First-principles data

We ran PET-OMAD-S (machine-learned potential) on Pb2Sn2AsSb3 in C2/m (remark: without LO-TO splitting) and found that its top zone-centre optical mode is 129 1/cm.
When intermetallic RuPdCo in P3m1, #156 is calculated with PET-OMat-S (machine-learned potential) (remark: without LO-TO splitting), the top zone-centre optical mode is 265 1/cm.
We ran SevenNet-l3i5 (machine-learned potential) on FeAuBi4 in P2/m (remark: without LO-TO splitting) and found that its top zone-centre optical mode is 199 1/cm.
When CaSnSb$_{2}$O$_{8}$ in Cmmm, #65 is calculated with MACE-MPA-0 (machine-learned potential) (remark: without LO-TO splitting), the top zone-centre optical mode is 728 1/cm.
We ran PBEsol on Cu2Zn2F7 in C2/m (remark: without LO-TO splitting) and found that its top zone-centre optical mode is 599 1/cm.
When SbSnPS$_{6}$ in R3, #146 is calculated with MACE-MPA-0 (machine-learned potential) (remark: without LO-TO splitting), the top zone-centre optical mode is 359 1/cm.
We ran MACE-MPA-0 (machine-learned potential) on Ca2RhPt3 in R-3m (remark: without LO-TO splitting) and found that its top zone-centre optical mode is 218 1/cm.
When In$_{2}$Al$_{3}$As$_{3}$P$_{2}$ in Imm2, #44 is calculated with PET-MAD-S 1.6 (machine-learned potential) (remark: without LO-TO splitting), the top zone-centre optical mode is 424 1/cm.
We ran PET-MAD-S 1.6 (machine-learned potential) on Ag$_{2}$PdO$_{2}$ (silver palladium oxide) in Immm, #71 (-2% biaxial strain in the (010) plane) (remark: without LO-TO splitting) and found that its top zone-centre optical mode is 513 1/cm.
We ran PET-OMat-S (machine-learned potential) on intermetallic Sc$_{4}$MnPd$_{2}$Zn in R$\bar{3}$m, #166 (remark: without LO-TO splitting) and found that its top zone-centre optical mode is 242 1/cm.
When Sn$_{2}$PbSi$_{5}$ (tin lead silicide) in Cmm2, #35 is calculated with SevenNet-0 (machine-learned potential) (remark: doubtful: it relaxed to a cell whose proportions differ from the given one's by over 8%; without LO-TO splitting), the top zone-centre optical mode is 441 1/cm.
When intermetallic PtCu$_{6}$ in R$\bar{3}$, #148 is calculated with EAM (force field) (remark: without LO-TO splitting), the top zone-centre optical mode is 267 1/cm.